{"formula": "orthorhombic CoPS (0 1 0) surface", "sg": "Pmn2_1, orthorhombic", "case": "film 13.1 angstroms in thickness", "xc": "HISS", "computed energy gap [eV]": 0.00, "expt.": "bulk CoPS (pyrite-type derivative, tetragonal): band gap = 0.4 eV (298 K)"}
{"formula": "ZrIr2In", "sg": "I4/mmm", "case": "(100) surface, 4.3 Å film", "xc": "r2SCAN", "workfunction [eV]": 4.06}
{"formula": "tetragonal TiCuAl", "sg": "I4mm, tetragonal", "case": "zinc at the copper position, site fraction 1/9", "xc": "MS-PBEl", "DOS within ~0.4 eV of EF [states/eV per atom]": 0.637}
{"formula": "tetragonal MgAl2Se4", "sg": "I-4, tetragonal", "xc": "DD-r2SCANH", "computed widest band gap in the vicinity of the Fermi level [eV]": 4.488, "computed gap between the highest occupied and lowest unoccupied levels [eV]": 4.488}